Calculated properties

At the PBE+D3(BJ) level, Al2GaP2As in P3m1 shows a computed bandgap energy of 1.16 eV.
At the BLYP level, Cu₂InGaO₄ in Pnnm, orthorhombic (remark: doubtful: the gap is so narrow that the bands may be inverted) shows an effective mass of electrons of 0.40 m_e.
According to PBE+D3, gallium antimonide (uniaxially strained by +1.6% along [001]) has a lowest zone-center optical phonon frequency (negative if imaginary) of 211.7 1/cm.
At the LDA level, AgAl in Pm, monoclinic (+1.5% (001) biaxial strain) shows a computed bandgap energy of 0.00 eV.